Relaxed structures from a DFT study of the reaction Si-O + H2 → Si-H + H-O of one molecule with one Si-O bond in amorphous SiO2 of ordinary density, built by bond switching

They can include metastable forms, forms that only their symmetry keeps from distorting, and reference structures, such as a clean host or a free molecule. Many lattices were held, and may come from another functional. Learned potentials proposed many of the starting structures, and made any amorphous part.

A cell of the film with the gas or its products, at a minimum along the reaction's path (2 H, 72 O and 36 Si atoms), relaxed in r2SCAN+rVV10:
110
Lattice="11.4902 0.0023 0.0494 0.0017 11.7105 0.0344 0.0495 0.0341 11.5699" pbc="T T T"
O 4.842 4.213 0.205
O 2.452 5.873 0.172
O 0.635 7.718 0.216
Si 5.933 7.666 0.199
Si 1.136 2.114 0.318
Si 4.208 2.718 0.352
O 2.62 2.725 0.595
O 1.171 0.559 0.791
O 0.081 3.04 1.139
Si 8.017 4.245 1.12
O 4.97 6.726 1.089
O 6.96 8.442 1.136
Si 1.438 6.653 1.174
Si 6.682 1.561 1.417
O 7.802 2.712 1.545
O 9.497 4.729 1.526
Si 5.215 5.185 1.46
O 5.115 2.045 1.553
O 6.803 5.073 1.825
O 0.471 5.56 1.88
Si 10.967 4.287 2.05
O 9.158 9.309 2.023
O 2.29 7.5 2.284
Si 1.124 11.567 2.275
O 2.044 10.224 2.435
Si 7.705 8.764 2.504
O 7.021 0.576 2.624
O 4.23 4.734 2.633
O 11.071 11.108 2.565
O 0.066 8.525 2.777
Si 10.431 9.661 2.928
Si 1.642 8.765 3.068
O 1.598 1.01 3.259
O 6.952 9.862 3.404
O 7.78 7.464 3.463
O 10.763 3.847 3.603
Si 7.041 11.364 3.974
Si 4.073 4.24 4.15
O 3.287 2.835 4.203
O 8.237 3.805 4.527
O 9.977 9.662 4.468
Si 2.33 1.599 4.566
O 1.871 8.794 4.663
O 5.561 4.073 4.752
Si 9.811 3.654 4.905
O 3.192 5.389 4.85
O 5.725 11.626 4.862
O 8.376 11.623 4.877
Si 8.111 7.205 5.02
O 9.714 6.929 5.064
O 3.173 0.409 5.235
Si 6.995 4.364 5.422
Si 9.699 10.869 5.486
O 1.186 2.091 5.597
O 10.015 2.229 5.601
O 7.24 5.957 5.574
O 0.77 6.276 5.634
O 4.066 9.657 5.646
Si 4.429 11.241 5.729
O 11.07 11.701 5.688
O 7.721 8.449 5.981
O 10.25 4.658 6.098
Si 2.296 5.932 6.068
Si 10.708 6.201 6.109
Si 2.707 8.862 6.052
Si 11.294 1.488 6.23
O 2.966 7.337 6.553
O 7.008 3.626 6.863
O 9.453 10.207 6.931
O 2.285 4.763 7.178
Si 8.158 9.315 7.279
O 1.929 9.642 7.257
O 4.699 11.533 7.3
O 10.475 6.853 7.567
O 7.037 10.405 7.611
O 4.517 3.394 7.668
O 11.334 1.572 7.85
Si 6.062 3.416 8.155
Si 3.02 3.723 8.18
O 2.296 2.296 8.277
Si 5.595 10.598 8.268
O 5 9.095 8.445
O 8.492 8.364 8.529
Si 9.419 7.063 8.775
Si 1.638 9.987 8.827
Si 1.066 1.435 8.872
O 6.531 2.061 8.93
O 8.466 5.781 8.912
O 1.43 11.572 9.009
O 6.155 4.682 9.153
O 0.387 9.129 9.417
O 1.275 6.595 9.528
O 2.972 4.484 9.613
O 3.835 6.995 9.647
Si 4.167 8.578 9.731
O 5.676 11.362 9.678
O 2.856 9.511 9.79
H 9.549 11.735 9.797
Si 7.307 5.432 9.98
Si 5.934 1.156 10.144
Si 2.663 5.979 10.127
O 10.247 7.242 10.147
Si 0.293 7.711 10.213
H 9.866 11.215 10.229
O 0.738 2.078 10.326
O 4.541 1.886 10.579
O 6.764 6.786 10.678
O 7.918 4.435 11.089
O 5.06 8.806 11.052
O 6.869 1.021 11.466

A cell of the film after the reaction (2 H, 72 O and 36 Si atoms), relaxed in r2SCAN+rVV10:
110
Lattice="11.4902 0.0023 0.0494 0.0017 11.7105 0.0344 0.0495 0.0341 11.5699" pbc="T T T"
Si 6.019 7.703 0.219
Si 1.353 2.061 0.308
O 5.038 4.214 0.264
O 2.624 5.747 0.311
O 0.673 7.442 0.265
Si 4.401 2.717 0.392
O 2.811 2.707 0.636
O 1.396 0.524 0.828
O 0.244 2.96 1.091
Si 8.185 4.269 1.09
O 5.116 6.747 1.145
O 7.066 8.486 1.143
Si 1.553 6.493 1.28
Si 6.863 1.557 1.434
O 7.961 2.732 1.497
O 9.687 4.689 1.494
Si 5.409 5.211 1.495
O 5.302 2.039 1.598
O 7.004 5.109 1.839
O 0.646 5.39 2.049
O 9.221 9.482 2.044
Si 11.101 4.14 2.069
Si 1.325 11.537 2.305
O 2.335 7.431 2.367
O 2.183 10.151 2.388
Si 7.808 8.83 2.518
O 11.252 11.159 2.625
O 7.226 0.603 2.661
O 4.433 4.797 2.675
O 0.113 8.552 2.684
Si 10.534 9.732 2.929
Si 1.679 8.744 3.053
O 1.896 0.901 3.323
O 7.992 7.529 3.465
O 7.016 9.885 3.452
O 10.801 3.573 3.566
Si 7.185 11.392 4.008
O 3.337 2.98 4.141
Si 4.207 4.33 4.178
O 10.122 9.674 4.484
Si 2.476 1.71 4.582
O 8.338 3.68 4.609
O 1.795 8.892 4.661
O 5.663 4.092 4.833
Si 9.924 3.528 4.936
O 3.339 5.499 4.854
O 8.524 11.624 4.907
O 5.882 11.719 4.906
Si 8.34 7.191 5.008
O 9.946 6.923 5.054
O 3.411 0.752 5.469
O 1.249 2.177 5.515
Si 7.124 4.343 5.471
O 7.463 5.926 5.517
O 3.992 9.913 5.529
Si 9.853 10.878 5.511
O 11.24 11.692 5.696
O 10.115 2.186 5.801
O 0.992 6.286 5.814
Si 4.571 11.399 5.767
O 10.471 4.618 5.992
O 7.949 8.387 6.029
Si 2.695 9.066 6.002
Si 2.581 6.139 6.115
Si 10.897 6.156 6.12
Si 11.474 1.465 6.277
O 3.179 7.6 6.439
O 7.086 3.654 6.936
O 9.582 10.241 6.964
Si 8.34 9.278 7.321
O 1.912 9.725 7.283
O 2.956 5.26 7.388
O 4.859 11.5 7.364
O 10.542 6.71 7.592
O 7.133 10.276 7.647
O 4.593 3.179 7.744
O 0.234 1.485 7.819
H 2.02 3.086 7.815
H 3.349 0.601 8.066
Si 6.143 3.341 8.211
Si 3.179 3.864 8.17
Si 5.717 10.516 8.335
O 5.023 9.061 8.514
O 8.732 8.377 8.591
O 2.808 1.076 8.715
O 8.368 5.8 8.796
Si 9.48 6.955 8.779
Si 1.526 9.747 8.886
Si 1.227 0.995 9.016
O 6.708 2.001 8.956
O 6.162 4.601 9.229
O 0.484 8.6 9.325
O 0.849 11.147 9.294
O 3.212 4.333 9.735
O 1.284 6.124 9.694
O 3.781 6.975 9.741
O 5.836 11.31 9.725
Si 4.156 8.55 9.79
O 2.845 9.49 9.802
Si 7.319 5.438 9.97
Si 6.117 1.107 10.188
O 10.255 6.906 10.198
O 1.012 1.964 10.307
Si 2.779 5.798 10.257
Si 0.322 7.299 10.274
O 4.763 1.877 10.64
O 6.793 6.81 10.663
O 8.056 4.514 11.069
O 5.073 8.801 11.098
O 7.055 0.956 11.507

A cell of the film with the gas or its products, at a minimum along the reaction's path (2 H, 72 O and 36 Si atoms), relaxed in r2SCAN+rVV10:
110
Lattice="11.6134 0.1651 0.2211 0.1657 11.8812 -0.0289 0.2211 -0.0281 11.6669" pbc="T T T"
Si 5.905 10.739 0.457
O 10.515 6.203 0.674
Si 1.146 9.666 0.919
Si 11.559 2.82 1.024
O 4.524 2.141 1.143
Si 9.522 5.025 1.113
O 11.713 8.596 1.055
O 11.186 1.27 1.249
O 7.317 11.041 1.17
O 2.558 9.092 1.391
O 6.432 4.332 1.495
O 1.336 2.996 1.56
O 10.411 3.781 1.644
O 4.851 10.319 1.591
O 0.678 10.741 2.026
O 9.743 11.262 2.044
O 8.565 5.62 2.286
Si 11.13 12.017 2.341
Si 3.801 9.365 2.364
Si 8.209 11.593 2.378
O 7.878 1.321 2.565
Si 4.278 2.046 2.727
O 4.36 7.87 2.656
Si 7.17 4.958 2.799
O 3.381 0.726 3.01
Si 1.802 3.503 3.029
O 3.4 3.322 3.186
O 1.528 5.082 3.155
O 6.174 6.01 3.485
O 5.615 1.975 3.63
O 6.563 8.6 3.591
O 11.499 7.266 3.703
Si 5.472 7.435 3.744
O 10.97 0.81 3.833
Si 7.216 2.153 3.795
O 7.545 3.732 3.786
O 9.128 8.577 3.825
O 3.398 10.133 3.757
O 7.803 10.864 3.78
O 1.02 2.638 4.167
Si 1.031 6.187 4.206
Si 7.779 9.337 4.312
Si 3.251 11.672 4.27
Si 10.168 7.618 4.565
Si 0.417 1.22 4.692
O 2.216 7.143 4.738
O 1.605 0.127 4.873
O 7.87 1.528 5.125
O 9.516 6.188 5.06
O 4.804 7.448 5.211
O 4.153 0.193 5.442
O 0.353 5.392 5.457
Si 3.357 7.234 5.887
O 10.668 8.391 5.907
O 7.542 9.215 5.911
Si 10.425 5.433 6.2
O 11.228 1.592 6.298
O 10.023 3.923 6.474
O 3.353 5.786 6.627
Si 7.714 1.11 6.674
Si 4.876 0.319 6.875
O 3.101 8.476 6.919
O 6.132 1.366 6.977
O 8.162 11.437 7.009
O 5.636 10.72 7.128
Si 10.299 2.529 7.242
Si 7.163 10.165 7.169
Si 10.838 7.868 7.426
O 8.823 1.919 7.524
O 10.304 6.335 7.548
O 0.778 7.716 7.605
O 4.079 3.504 7.847
O 3.829 0.853 7.981
Si 3.831 5.091 7.995
Si 2.014 8.607 8.126
O 9.981 8.852 8.358
O 5.195 5.835 8.478
O 1.49 10.097 8.51
O 11.073 2.747 8.638
O 7.278 9.402 8.568
Si 3.618 2.251 8.777
O 2.05 2.47 9.012
O 2.717 5.351 9.163
H 4.252 10.522 9.322
Si 0.569 2.091 9.483
O 2.626 7.976 9.48
O 0.533 0.491 9.643
Si 0.774 10.793 9.806
H 3.913 10.15 9.869
Si 5.657 6.137 10.004
O 6.795 7.257 9.986
Si 7.26 8.785 10.05
Si 10.178 9.012 9.953
O 4.435 2.231 10.174
Si 2.809 6.563 10.248
O 10.859 10.443 10.227
O 11.17 7.809 10.39
O 6.316 4.814 10.606
O 8.75 8.893 10.676
O 0.28 2.85 10.88
O 4.32 6.54 10.861
O 6.263 9.523 11.059
O 1.565 10.379 11.156
O 5.518 0.13 11.307
O 6.86 2.43 11.308
O 1.621 6.408 11.331
Si 5.386 1.73 11.382
O 8.757 4.413 11.605
Si 7.185 3.983 11.658
Si 11.778 7.256 11.786

A cell of the film after the reaction (2 H, 72 O and 36 Si atoms), relaxed in r2SCAN+rVV10:
110
Lattice="11.6134 0.1651 0.2211 0.1657 11.8812 -0.0289 0.2211 -0.0281 11.6669" pbc="T T T"
O 10.631 6.038 0.488
Si 5.701 11.015 0.533
O 11.721 8.449 0.907
Si 1.103 9.532 0.925
Si 11.527 2.77 1.035
Si 9.554 4.995 1.042
O 11.171 1.217 1.251
O 4.317 2.632 1.277
O 4.633 10.176 1.375
O 6.448 4.596 1.541
O 6.999 11.221 1.454
O 1.289 2.954 1.597
O 10.344 3.706 1.621
O 2.381 8.923 1.644
O 0.459 10.602 1.937
O 9.551 11.343 1.977
O 8.712 5.691 2.25
Si 11.004 11.952 2.3
Si 3.729 9.324 2.394
Si 8.084 11.711 2.515
O 7.807 1.438 2.705
O 4.361 7.859 2.705
Si 4.186 2.268 2.846
Si 7.3 5.12 2.82
O 3.543 0.788 3.05
Si 1.597 3.518 3.086
O 1.297 5.098 3.096
O 3.157 3.345 3.469
O 6.431 6.252 3.547
O 5.553 2.312 3.696
O 11.354 7.308 3.728
O 6.367 8.876 3.743
O 3.427 10.206 3.749
O 10.883 0.675 3.827
O 7.621 3.88 3.81
Si 5.493 7.529 3.797
Si 7.158 2.335 3.89
O 8.932 8.519 3.895
O 7.865 10.964 3.95
O 0.701 2.68 4.15
Si 0.913 6.224 4.173
Si 3.276 11.74 4.287
Si 7.7 9.431 4.432
O 2.174 7.129 4.627
Si 10.035 7.618 4.623
Si 0.282 1.197 4.669
O 1.596 0.243 4.787
O 7.694 1.655 5.244
O 9.456 6.179 5.185
O 4.783 7.307 5.233
O 0.321 5.462 5.487
O 4.084 0.179 5.571
Si 3.273 7.215 5.812
O 10.564 8.457 5.913
O 7.483 9.249 6.026
O 11.087 1.536 6.283
Si 10.429 5.478 6.317
O 10.106 3.965 6.682
O 3.171 5.846 6.676
O 3.068 8.551 6.727
Si 7.582 1.153 6.775
H 5.878 6.096 6.923
Si 4.769 0.296 7.035
O 6.01 1.359 7.128
O 8.051 11.476 7.121
Si 10.234 2.477 7.305
Si 7.094 10.167 7.306
O 5.554 10.705 7.314
O 5.644 5.302 7.419
Si 10.803 8.003 7.443
O 8.72 1.97 7.571
O 10.341 6.449 7.622
O 0.749 7.945 7.588
O 4.017 3.403 7.702
Si 4.08 5.012 7.739
Si 2.103 8.693 8.022
O 3.721 0.83 8.149
O 9.95 9.023 8.348
O 1.788 10.205 8.519
O 7.254 9.264 8.632
O 10.974 2.469 8.733
Si 3.493 2.317 8.78
O 1.925 2.655 8.888
H 5.562 7.009 8.977
O 3.462 5.402 9.204
O 2.786 7.956 9.274
Si 0.584 2.059 9.524
O 0.888 0.508 9.827
Si 10.243 9.182 9.931
Si 1.067 10.798 9.858
O 4.186 2.433 10.246
Si 3.004 6.63 10.164
Si 7.337 9.155 10.246
O 11.137 10.489 10.178
O 11.027 7.81 10.296
Si 5.752 6.694 10.389
O 6.313 5.206 10.651
O 8.862 9.387 10.721
O 6.349 10.255 10.84
O 0.273 2.837 10.902
O 6.893 7.734 10.878
O 1.622 6.357 10.962
O 4.296 6.885 11.13
O 1.773 10.233 11.204
O 6.594 2.726 11.326
Si 5.11 2.073 11.524
O 8.704 4.454 11.581
Si 11.79 7.164 11.57
O 5.155 0.484 11.689
Si 7.091 4.232 11.67

A cell of the film with the gas or its products, at a minimum along the reaction's path (2 H, 72 O and 36 Si atoms), relaxed in r2SCAN+rVV10:
110
Lattice="11.4902 0.0023 0.0494 0.0017 11.7105 0.0344 0.0495 0.0341 11.5699" pbc="T T T"
O 2.538 5.777 0.229
O 4.951 4.1 0.273
O 0.723 7.615 0.251
Si 6.031 7.577 0.271
Si 1.244 2.006 0.378
Si 4.31 2.606 0.406
O 2.724 2.624 0.648
H 9.422 7.207 0.749
O 1.277 0.451 0.848
O 0.196 2.917 1.22
Si 8.105 4.108 1.194
Si 1.507 6.55 1.221
O 5.08 6.62 1.158
O 7.016 8.407 1.21
H 9.474 6.824 1.382
Si 6.758 1.421 1.475
Si 5.319 5.077 1.526
O 5.195 1.911 1.609
O 7.869 2.576 1.603
O 9.588 4.535 1.628
O 6.904 4.952 1.9
O 0.54 5.452 1.924
Si 11.073 4.153 2.132
O 9.164 9.398 2.147
O 2.331 7.405 2.344
Si 1.221 11.492 2.347
O 2.121 10.136 2.505
Si 7.751 8.724 2.586
O 7.099 0.435 2.683
O 4.327 4.631 2.694
O 11.162 11.075 2.668
O 0.104 8.478 2.775
Si 10.494 9.635 3.005
Si 1.68 8.677 3.113
O 1.714 0.942 3.311
O 7.897 7.395 3.495
O 6.944 9.746 3.535
O 10.889 3.734 3.694
Si 7.101 11.261 4.06
Si 4.173 4.16 4.217
O 3.371 2.768 4.291
Si 2.409 1.532 4.636
O 8.337 3.709 4.585
O 10.109 9.568 4.564
O 1.899 8.694 4.712
O 5.66 3.98 4.817
O 3.307 5.325 4.909
O 8.458 11.501 4.939
Si 9.907 3.553 4.979
Si 8.227 7.108 5.048
O 5.797 11.582 4.951
O 9.825 6.804 5.068
O 3.239 0.345 5.323
Si 7.097 4.275 5.479
O 7.342 5.87 5.603
Si 9.79 10.776 5.568
O 1.251 2.021 5.652
O 10.083 2.13 5.689
O 0.867 6.165 5.691
O 4.118 9.583 5.655
Si 4.492 11.162 5.791
O 11.156 11.615 5.77
O 7.856 8.345 6.02
Si 2.399 5.851 6.125
Si 10.802 6.101 6.148
Si 2.766 8.785 6.082
O 10.34 4.56 6.172
Si 11.375 1.402 6.306
O 3.043 7.269 6.603
O 7.112 3.556 6.931
O 9.538 10.123 7.017
O 2.407 4.683 7.236
Si 8.243 9.217 7.327
O 2.009 9.573 7.293
O 4.75 11.41 7.37
O 10.538 6.787 7.586
O 7.104 10.302 7.615
O 4.626 3.306 7.738
O 11.429 1.484 7.925
Si 6.171 3.331 8.225
Si 3.127 3.634 8.238
O 2.395 2.209 8.322
Si 5.679 10.485 8.311
O 5.111 8.973 8.496
O 8.549 8.266 8.584
Si 9.5 6.977 8.811
Si 1.173 1.348 8.931
Si 1.742 9.903 8.869
O 6.637 1.967 8.99
O 8.568 5.684 8.982
O 1.541 11.486 9.068
O 6.263 4.588 9.235
O 0.494 9.044 9.459
O 1.376 6.499 9.568
O 3.064 4.38 9.678
O 3.934 6.883 9.699
O 5.786 11.255 9.716
Si 4.266 8.466 9.776
O 2.963 9.41 9.819
Si 7.418 5.337 10.062
Si 6.035 1.047 10.192
Si 2.756 5.877 10.184
O 10.352 7.166 10.162
Si 0.397 7.622 10.243
O 0.845 1.985 10.388
O 4.643 1.78 10.627
O 6.888 6.695 10.768
O 5.145 8.694 11.105
O 8.03 4.333 11.164
O 6.956 0.89 11.522

A cell of the film with the gas or its products, at a minimum along the reaction's path (2 H, 72 O and 36 Si atoms), relaxed in r2SCAN+rVV10:
110
Lattice="11.4902 0.0023 0.0494 0.0017 11.7105 0.0344 0.0495 0.0341 11.5699" pbc="T T T"
H 10.189 5.177 0.219
O 2.595 5.807 0.218
Si 1.387 1.844 0.339
O 4.857 4.267 0.266
O 0.674 7.517 0.346
Si 5.898 7.698 0.295
Si 4.393 2.714 0.352
O 2.811 2.586 0.498
O 10.314 4.283 0.564
O 1.58 0.291 0.779
O 4.96 6.754 1.203
O 7.045 8.37 1.176
Si 1.572 6.487 1.27
O 0.455 2.602 1.417
Si 6.88 1.669 1.52
Si 7.875 4.472 1.501
O 5.292 2.092 1.58
Si 5.045 5.198 1.586
O 7.938 2.871 1.721
Si 11.254 4.006 1.867
O 0.729 5.303 1.989
O 9.32 9.21 1.967
O 6.51 4.984 2.217
H 8.876 5.298 2.152
Si 1.382 11.373 2.286
O 2.386 7.329 2.396
Si 7.85 8.752 2.498
O 2.242 10.01 2.51
O 11.296 10.981 2.474
O 7.169 0.675 2.743
O 3.972 4.698 2.661
O 0.174 8.414 2.9
Si 10.574 9.594 2.9
Si 1.761 8.6 3.176
O 1.825 0.778 3.321
O 10.512 3.75 3.29
O 7.127 9.911 3.338
O 7.927 7.493 3.511
Si 7.133 11.365 4.023
Si 4.029 4.188 4.189
O 3.383 2.718 4.259
O 10.018 9.716 4.395
O 8.166 3.696 4.53
Si 2.445 1.473 4.633
Si 9.773 3.578 4.722
O 5.53 4.126 4.78
O 2.007 8.654 4.761
O 3.139 5.299 4.926
O 5.767 11.511 4.869
O 8.405 11.588 5.024
Si 8.17 7.235 5.083
O 9.775 7.074 5.289
O 3.271 0.361 5.449
Si 6.985 4.364 5.429
O 10.099 2.202 5.479
O 7.328 5.94 5.549
Si 9.763 10.82 5.521
O 1.248 2.029 5.567
O 10.305 4.634 5.815
O 0.825 6.274 5.786
O 4.138 9.597 5.835
O 11.112 11.672 5.762
Si 4.545 11.173 5.86
O 7.669 8.453 6.032
Si 11.339 1.489 6.214
Si 2.338 5.859 6.188
Si 10.749 6.129 6.161
Si 2.794 8.752 6.172
O 3.082 7.229 6.674
O 7.022 3.705 6.908
O 9.595 10.033 6.917
O 2.338 4.655 7.261
Si 8.277 9.212 7.333
O 1.923 9.484 7.339
O 4.943 11.502 7.396
O 10.524 6.463 7.723
O 11.384 1.634 7.84
O 4.605 3.285 7.765
O 7.253 10.339 7.806
Si 6.157 3.395 8.233
Si 3.108 3.637 8.259
O 2.362 2.219 8.383
Si 5.802 10.59 8.418
O 8.655 8.196 8.515
O 5.136 9.125 8.628
Si 1.082 1.371 8.888
O 6.779 2.059 8.945
Si 9.485 6.866 8.882
Si 1.632 9.904 8.886
O 1.35 11.485 8.946
O 8.45 5.678 9.136
O 6.175 4.599 9.313
O 1.356 6.515 9.609
O 0.434 9.022 9.561
O 3.106 4.458 9.657
O 3.887 7.036 9.723
O 2.895 9.549 9.836
O 5.941 11.386 9.807
Si 4.21 8.622 9.851
Si 6.226 1.195 10.215
Si 7.221 5.475 10.162
Si 2.777 5.943 10.175
O 10.32 7.081 10.256
Si 0.359 7.588 10.329
O 0.801 1.885 10.409
O 4.827 1.937 10.581
O 6.611 6.897 10.639
O 4.992 8.871 11.242
O 7.779 4.74 11.471
O 7.143 1.138 11.562

A cell of the film after the reaction (2 H, 72 O and 36 Si atoms), relaxed in r2SCAN+rVV10:
110
Lattice="11.4902 0.0023 0.0494 0.0017 11.7105 0.0344 0.0495 0.0341 11.5699" pbc="T T T"
O 4.863 4.289 0.244
O 2.556 5.794 0.207
Si 1.435 1.824 0.339
Si 4.424 2.732 0.338
O 0.673 7.553 0.325
Si 5.899 7.701 0.304
O 2.842 2.583 0.48
O 10.129 4.123 0.679
O 1.626 0.273 0.773
Si 1.511 6.473 1.24
O 4.955 6.763 1.214
O 7.032 8.408 1.174
O 0.498 2.582 1.415
Si 6.902 1.693 1.529
Si 7.957 4.486 1.462
O 5.315 2.118 1.572
Si 5.084 5.202 1.573
O 7.969 2.881 1.746
Si 11.22 3.936 1.897
O 0.612 5.29 1.897
O 9.303 9.257 1.96
O 6.563 4.998 2.161
H 8.891 5.368 2.151
Si 1.405 11.349 2.277
O 2.324 7.269 2.403
Si 7.841 8.78 2.493
O 2.243 9.972 2.491
O 11.311 10.985 2.452
O 4.013 4.686 2.646
O 7.168 0.689 2.75
O 0.15 8.415 2.888
Si 10.568 9.61 2.887
Si 1.739 8.57 3.164
O 1.843 0.751 3.319
O 10.553 3.704 3.351
O 7.116 9.926 3.351
O 7.926 7.508 3.486
Si 7.132 11.381 4.034
O 3.369 2.722 4.243
Si 4.035 4.185 4.174
O 10.029 9.734 4.387
O 8.175 3.693 4.533
Si 2.443 1.471 4.628
O 2 8.644 4.747
Si 9.772 3.568 4.766
O 5.533 4.112 4.773
O 3.142 5.302 4.901
O 5.774 11.534 4.892
O 8.413 11.598 5.026
Si 8.17 7.235 5.053
O 9.776 7.059 5.246
Si 6.987 4.366 5.417
O 3.273 0.375 5.459
O 10.08 2.196 5.535
O 7.321 5.945 5.519
Si 9.767 10.824 5.523
O 1.238 2.027 5.555
O 0.822 6.264 5.775
O 4.137 9.604 5.815
O 11.117 11.67 5.779
O 10.295 4.633 5.853
Si 4.543 11.181 5.869
O 7.672 8.455 5.998
Si 11.342 1.485 6.23
Si 2.34 5.86 6.167
Si 10.743 6.139 6.154
Si 2.794 8.755 6.153
O 3.08 7.231 6.656
O 7.031 3.715 6.899
O 9.594 10.022 6.91
O 2.353 4.653 7.237
Si 8.258 9.218 7.305
O 1.933 9.497 7.32
O 4.913 11.498 7.416
O 10.506 6.522 7.701
O 7.239 10.366 7.742
O 4.616 3.282 7.762
O 11.397 1.643 7.856
Si 6.168 3.411 8.226
Si 3.122 3.65 8.25
O 2.373 2.235 8.393
Si 5.812 10.598 8.414
O 8.59 8.205 8.499
O 5.175 9.122 8.637
Si 1.102 1.378 8.892
O 6.809 2.086 8.949
Si 9.466 6.904 8.871
Si 1.657 9.918 8.869
O 1.379 11.499 8.941
O 8.463 5.688 9.13
O 6.175 4.63 9.286
O 0.461 9.05 9.55
O 3.104 4.476 9.642
O 1.339 6.526 9.595
O 3.875 7.046 9.725
Si 4.224 8.626 9.846
O 2.928 9.576 9.81
O 5.994 11.399 9.798
Si 6.262 1.21 10.213
Si 7.235 5.471 10.156
Si 2.758 5.956 10.168
O 10.301 7.168 10.224
Si 0.347 7.614 10.311
O 0.803 1.886 10.422
O 4.857 1.942 10.575
O 6.631 6.88 10.673
O 4.996 8.87 11.24
O 7.775 4.66 11.425
O 7.176 1.166 11.565
H 10.158 3.453 11.587
